Calculated properties

We ran HSE06 on an O vacancy near the interface of orthorhombic HfO2(100) on amorphous SiO2 (3.0 Å into the amorphous SiO2 from interface 1, at a site bonded to 2 Si) (remark: one site in one model; this method missed its lab check) and found that its transition level above valence band of orthorhombic HfO2 (+2/0) is 2.29 eV, its transition level below conduction band of orthorhombic HfO2 (+2/0) is 3.74 eV, its transition level above valence band of amorphous SiO2 (+2/0) is 2.80 eV and its transition level below conduction band of amorphous SiO2 (+2/0) is 4.67 eV.

We ran TASK on an O vacancy near the interface of orthorhombic HfO2(100) on amorphous Al2O3 (2.1 Å into the orthorhombic HfO2 from interface 2, at a site bonded to 3 Hf) (remark: one site in one model; a metastable level in HSE06; the same calculation in HSE06 missed its lab check) and found that its transition level above valence band of orthorhombic HfO2 (0/-1) is 5.01 eV and its transition level above valence band of orthorhombic HfO2 (-1/-2) is 4.81 eV.